First-principles data

Pd2NiGa in P4/mmm
functional: DFT-PBEsol
remark: without LO-TO splitting
top zone-centre optical mode: 237 1/cm

C4H5N3O2 in P1
functional: DFT-r2SCAN
harmonic mean of the directional hole effective masses: 1.721 m0

Cs2LiRhF6 in P-3m1
functional: DFT-PBEsol
volume: 17 Å³ per atom

ordered Hf0.5Ti0.5VGe in I4mm
functional: DFT (LDA)
density of states within about 0.4 eV of the Fermi energy: 0.654 states/eV per atom

WPt5 in P4/mmm, pressure: 20 GPa
functional: WC
density of states within about 0.2 eV of the Fermi energy: 1.103 states/eV per atom

In2GaAlSb4 in P3m1
functional: r2SCAN+D3(BJ)
remark: doubtful: so small a gap may close between the k-points
calculated E_gap: 0.0 eV

Ta4Ir5As5 in I-4
functional: DFT-PBEsol
volume: 19 Å³ per atom

Fe7TlN2 in P4/mmm
functional: SOGGA
density of states within about 0.2 eV of the Fermi energy: 0.924 states/eV per atom
spin polarization near the Fermi level: -44.91 %
maximum spin magnetic moment on a single atom: 2.794 μB

NiCu2Mn2O6 in R3
functional: AM05
calculated E_gap: 0.4 eV

PbCd3S4 in Pm, +1.5% biaxial strain parallel to (001)
functional: DFT-r2SCAN
harmonic mean of the directional hole effective masses: 0.889 m0
elastic strain energy: 2.297 meV atom⁻¹
mean biaxial stress (tension positive): 0.966 GPa

ErAgSi in P-62m
functional: SevenNet-l3i5 (machine-learned potential)
formation enthalpy: -0.6 eV per atom

HfPd in Pmma
functional: SCAN
calculated E_gap: 0.0 eV